Relaxed structures from a DFT study of the reaction CoH(PF3)4* → Co(PF3)4* + H* on Co/Si-terminated CoSi(100) precovered with 3.8 I per nm²

They can include metastable forms and reference structures, such as a clean host or a free molecule. Learned potentials proposed many of the starting structures, and made any amorphous part.

A slab (Co64I6Si64), relaxed in rev-vdW-DF2 with the first 64 atoms held:
134
Lattice="12.4992 0 0 0 12.4992 0 0 0 27.5" pbc="T T F"
Co 0 2.219 6
Co 6.25 2.219 6
Co 3.125 5.344 6
Co 9.374 5.344 6
Co 0 8.469 6
Co 6.25 8.469 6
Co 3.125 11.594 6
Co 9.374 11.594 6
Si 0.983 0 6.055
Si 7.232 0 6.055
Si 4.107 3.125 6.055
Si 10.357 3.125 6.055
Si 0.983 6.25 6.055
Si 7.232 6.25 6.055
Si 4.107 9.374 6.055
Si 10.357 9.374 6.055
Si 4.687 0.58 6.874
Si 10.937 0.58 6.874
Co 2.468 1.562 6.929
Co 8.718 1.562 6.929
Si 1.562 3.704 6.874
Si 7.812 3.704 6.874
Co 5.593 4.687 6.929
Co 11.842 4.687 6.929
Si 4.687 6.829 6.874
Si 10.937 6.829 6.874
Co 2.468 7.812 6.929
Co 8.718 7.812 6.929
Si 1.562 9.954 6.874
Si 7.812 9.954 6.874
Co 5.593 10.937 6.929
Co 11.842 10.937 6.929
Co 4.687 2.468 8.21
Co 10.937 2.468 8.21
Co 1.562 5.593 8.21
Co 7.812 5.593 8.21
Co 4.687 8.718 8.21
Co 10.937 8.718 8.21
Co 1.562 11.842 8.21
Co 7.812 11.842 8.21
Si 0.58 1.562 8.264
Si 6.829 1.562 8.264
Si 3.704 4.687 8.264
Si 9.954 4.687 8.264
Si 0.58 7.812 8.264
Si 6.829 7.812 8.264
Si 3.704 10.937 8.264
Si 9.954 10.937 8.264
Co 5.344 0 9.138
Co 11.594 0 9.138
Si 3.125 0.983 9.084
Si 9.374 0.983 9.084
Co 2.219 3.125 9.138
Co 8.469 3.125 9.138
Si 0 4.107 9.084
Si 6.25 4.107 9.084
Co 5.344 6.25 9.138
Co 11.594 6.25 9.138
Si 3.125 7.232 9.084
Si 9.374 7.232 9.084
Co 2.219 9.374 9.138
Co 8.469 9.374 9.138
Si 0 10.357 9.084
Si 6.25 10.357 9.084
Co 0.012 2.217 10.425
Co 6.264 2.216 10.412
Co 3.136 5.337 10.42
Co 9.387 5.346 10.42
Co 0.016 8.469 10.421
Co 6.26 8.47 10.424
Co 3.139 11.593 10.425
Co 9.395 11.598 10.415
Si 4.107 3.117 10.487
Si 10.362 3.118 10.478
Si 0.981 6.24 10.486
Si 7.237 6.246 10.482
Si 4.114 9.371 10.499
Si 10.362 9.367 10.483
Si 0.99 12.494 10.49
Si 7.239 12.494 10.484
Si 4.707 0.561 11.318
Si 10.941 0.553 11.332
Co 2.491 1.529 11.343
Co 8.724 1.551 11.319
Si 1.576 3.677 11.322
Si 7.811 3.683 11.32
Co 5.597 4.661 11.3
Co 11.854 4.655 11.331
Si 4.691 6.815 11.303
Si 10.953 6.803 11.324
Co 2.484 7.776 11.305
Co 8.733 7.785 11.329
Si 1.572 9.934 11.307
Si 7.833 9.937 11.319
Co 5.623 10.909 11.342
Co 11.86 10.921 11.326
Co 4.735 2.499 12.595
Co 10.965 2.473 12.585
Co 1.585 5.602 12.591
Co 7.843 5.601 12.583
Co 4.743 8.736 12.624
Co 10.966 8.727 12.587
Co 1.621 11.857 12.611
Co 7.871 11.875 12.595
Si 0.569 1.509 12.791
Si 6.831 1.528 12.799
Si 9.947 4.632 12.787
Si 3.696 4.65 12.838
Si 0.576 7.766 12.837
Si 6.847 7.777 12.81
Si 3.722 10.907 12.805
Si 9.96 10.891 12.8
Co 5.326 6.176 13.41
Co 2.206 9.292 13.407
Si 3.257 0.931 13.544
Si 9.464 0.929 13.54
Co 2.197 3.03 13.464
Co 8.47 3.007 13.487
Si 0.097 4.029 13.54
Si 6.323 4.068 13.504
Co 11.57 6.147 13.464
Si 3.214 7.17 13.452
Si 9.478 7.16 13.538
Co 8.468 9.287 13.453
Si 0.108 10.276 13.474
Si 6.389 10.312 13.544
Co 5.345 12.421 13.455
Co 11.603 12.361 13.5
I 10.766 0.21 15.888
I 2.464 2.053 15.869
I 7.604 3.427 15.861
I 11.819 5.162 15.869
I 8.716 8.324 15.863
I 5.617 11.466 15.865
